DFT results

crystal & symmetry & case & method & remark & result \\
\hline
monoclinic S$_{5}$Se$_{3}$Zr$_{4}$ & #6 & - & GFN1-xTB (tight binding) & doubtful: it relaxed to a cell whose proportions differ from the given one's by over 8% & lowest zone-center optical phonon frequency (negative if imaginary) 24.50 cm⁻¹ \\
trigonal Cu$_{2}$LaP$_{2}$Sr & #164 & - & DFT-PBEsol & - & lowest zone-center optical phonon frequency (negative if imaginary) 101.6 cm⁻¹; ρ$_{ph}$(300 K) in the ab plane 32.88 μΩ cm; ρ$_{ph}$(300 K) along c 510.2 μΩ cm; electron-phonon mass enhancement parameter λ 0.280; 300 K electron mean free path 6.319 nm \\
hexagonal IrPdV & #194 & with the lattice vectors of VIrCo & DFT-r2SCAN & - & lowest zone-center optical phonon frequency (negative if imaginary) 117.3 cm⁻¹ \\
orthorhombic LaMg & #63 & with the lattice vectors of LaIn & MACE-MPA-0 (machine-learned potential) & - & lowest zone-center optical phonon frequency (negative if imaginary) 57.96 cm⁻¹ \\
L12 Pt3Ag & Pm-3m & +1.6% biaxial strain in the (001) plane & DFT-r2SCAN & - & lowest zone-center optical phonon frequency (negative if imaginary) 107.5 cm⁻¹ \\
rhombohedral Al$_{4}$AsP$_{3}$ & #160 & - & PET-OMat-S (machine-learned potential) & - & lowest zone-center optical phonon frequency (negative if imaginary) 67.68 cm⁻¹; direction-averaged lattice contribution to the thermal conductivity at 300 K 46.19 W/(m·K); basal-plane (⊥ c) lattice thermal conductivity at T = 300 K 56.04 W/(m·K); average lattice thermal conductivity of the isotopically pure crystal at 300 K 46.19 W/(m·K) \\
tetragonal BaN$_{2}$Si & #122 & - & SOGGA11 & - & lowest zone-center optical phonon frequency (negative if imaginary) 86.98 cm⁻¹; mean clamped-ion dielectric constant 5.955; orientationally averaged refractive index in the long-wavelength limit 2.440; n$_{e}$ − n$_{o}$ -0.102 \\
hexagonal SrTe & #194 & pressurized to 3 GPa & PET-MAD-S 1.6 (machine-learned potential) & - & lowest zone-center optical phonon frequency (negative if imaginary) 91.34 cm⁻¹ \\
trigonal SSc$_{2}$ & #164 & - & WC & - & lowest zone-center optical phonon frequency (negative if imaginary) 178.9 cm⁻¹ \\
SrAu2Ga & R-3m & - & vdW-DF2 & doubtful: it relaxed to a cell whose proportions differ from the given one's by over 8% & lowest zone-center optical phonon frequency (negative if imaginary) 60.32 cm⁻¹ \\
cubic Nb$_{3}$Rh & #223 & uniaxial strain ε = +0.5% along [110] & DFT-HSE06 & - & lowest zone-center optical phonon frequency (negative if imaginary) 111.0 cm⁻¹ \\
cubic PtSb$_{2}$ & #225 & - & DFT-PBEsol & - & lowest zone-center optical phonon frequency (negative if imaginary) 112.6 cm⁻¹; electron-phonon mass enhancement parameter λ 0.302; 300 K electron mean free path 13.29 nm \\